Sc8Si3Te4Se [R-3m], neutral Sc vacancy (next to 3 Si and 3 Te), 32-atom cell, from the pure elements
functional: SevenNet-l3i5 (machine-learned potential)
formation energy: 3.5 eV

monoclinic CaGa4O7 [C2/c], point defect Ti_Ca, site fraction 1/4
functional: DFT (PBEsol)
remark: doubtful: the moment doesn't fit the electron count, so bands are partly filled on this k-mesh
net spin moment of the cell: 1.038 μB
largest spin moment on one atom: 0.772 μB

TaPtSe3Te [Cm]
functional: PET-OMat-S (machine-learned potential)
remark: doubtful: it includes the strain energy of another functional's geometry
formation energy: -0.5 eV per atom

orthorhombic GdSi [Pnma], (010) face, 5.8 Å slab
functional: DFT (PBEsol)
work function: 3.4 eV

rhombohedral PdAl4Si [R-3m]
functional: N12
remark: doubtful
density of states within about 0.4 eV of the Fermi level: 0.337 states/eV per atom

orthorhombic Nb5Co6Pt [Immm]
functional: OFR2
remark: doubtful: it includes the strain energy of another functional's geometry
formation energy: -0.1 eV per atom

monoclinic Pd3Ag2Hg2 [C2/c]
functional: BEEF-vdW
density of states within about 0.4 eV of the Fermi level: 0.324 states/eV per atom

monoclinic Nb3B4 [C2/m], point defect Al_B (3-fold site), site fraction 1/20
functional: BEEF-vdW
density of states within about 0.4 eV of the Fermi level: 0.310 states/eV per atom